Ca3STe2 [No. 194], (10-10) face, 3.7 Å thick film; optPBE-vdW; ionization energy: 3.86 eV
LaY5PSb5 [No. 8]; HSE06 hybrid DFT; calculated band gap: 0.00 eV
TiPd2 [No. 139], (001) face, 8.6 Å thick film; r2SCAN meta-GGA; work function: 4.63 eV
Rh3Pd [No. 139], neutral missing Pd atom (V(Pd)), 32-site supercell; GGA-PBEsol; density of states within about 0.4 eV of the Fermi level: 1.476 states/eV per atom
Zn3Mo2O9 [No. 11], substitutional Rh impurity at the Zn site (Rh(Zn)) (site 3 of 3), 1/6 substitution; GGA-PBEsol; net spin moment of the cell: 1 μB; largest spin moment on one atom: 0.599 μB
Sr2YSbO6 [P21/c], (010) surface, 5.9 Å film; rev-vdW-DF2; electron affinity: 2.82 eV
Ta4NbW [No. 123], (110) face, 6.9 Å thick film; r²SCAN+SOC; work function: 4.80 eV
Sc4Ga3Ge [Pmm2], Sn substituting for Ga (site 1 of 3), 1 in 12; r²SCAN+SOC; density of states within about 0.4 eV of the Fermi level: 0.654 states/eV per atom
La2Rh3Zn [No. 194], (10-10) face, 9.6 Å thick film; HSE06 hybrid DFT (remark: doubtful: it includes the strain energy of another functional's geometry); surface energy: 1.27 J/m2
MoZn3 [No. 221]; HSE06 hybrid DFT; density of states within about 0.2 eV of the Fermi level: 0.176 states/eV per atom; mean Fermi velocity: 6.038 10⁵ m/s
Mn6CN2 [No. 162], neutral missing Mn atom (V(Mn)), 27-site supercell; WC; density of states within about 0.4 eV of the Fermi level: 0.777 states/eV per atom; spin polarisation near the Fermi level: 7.58 %; net spin moment of the cell: 34.95 μB; largest spin moment on one atom: 2.558 μB
Ti4GeSb7 [No. 6], neutral missing Sb atom (V(Sb)) (site 3 of 7), 24-atom supercell, elemental reference states; DFT-LDA (remark: doubtful: it includes the strain energy of another functional's geometry); formation energy: 2.29 eV